[HSE06 hybrid DFT] 4H-CSi in P6_3mc, No. 186, magnesium–boron defect pair (Mg_Si–B_Si), 4H polytype, charge -1, spin 1, on the quasi-cubic site of Si and the quasi-cubic site of Si, about C1 symmetry, nucleus: C with 1 B at 1.67 Å, 2 Si at 1.88 to 1.89 Å and 1 Mg at 2.16 Å, with the most spin (remark: the ground state is unsure): isotropic ¹³C hyperfine coupling a = 29.4 MHz, axial ¹³C hyperfine coupling b (A∥ = a + 2b) = 26.5 MHz, net spin on the atom (in its Voronoi cell) = 0.578 electrons, net s spin on the atom (in its PAW sphere) = 0.019 electrons, net p spin on the atom (in its PAW sphere) = 0.308 electrons
[HSE06 hybrid DFT] C in Fd-3m, B on C's site next to interstitial C, charge 0, spin 1/2, about Cs symmetry, nucleus: C with 3 C at 1.25 to 1.44 Å and 1 B at 1.89 Å, part of the defect, 1.25 Å from the atom with the most spin: isotropic ¹³C hyperfine coupling a = -34.6 MHz, axial ¹³C hyperfine coupling b (A∥ = a + 2b) = -5.97 MHz, net spin on the atom (in its Voronoi cell) = -0.020 electrons, net s spin on the atom (in its PAW sphere) = -0.006 electrons, net p spin on the atom (in its PAW sphere) = -0.033 electrons